Simulation summary

Task: estimate the PBEsol result for VOF in P21/c, monoclinic (uniaxial strain ε = +0.5% along [001]).
Answer: volume 10.0 Å³/atom

Q: What does r2SCAN give for HgMnRbCsF6 in I-4m2, tetragonal?
A: The largest spin moment on one atom is 2.648 μB.